Calculated properties

| crystal | system | method | remark | equilibrium charge state with EF = E_VBM of Al0.25Ga0.75N [e] | stable charge state at the CBM of Al0.25Ga0.75N [e] |
|---|---|---|---|---|---|
| N on O's site near the interface of Al2O3 on Al0.25Ga0.75N(0001) | 1.0 Å into the amorphous Al2O3 from interface 1, the Ga face, (0001), of Al0.25Ga0.75N against Al2O3, at a site bonded to 2 Al + 1 Ga | HISS | one site in one model; shallow levels aren't counted; the defect moves or rebonds away from this site; a nearby site is lower; a lower state of another sort isn't counted; includes a wider rearrangement of the stack; a more oxidized form may be more stable | 5 | -1 |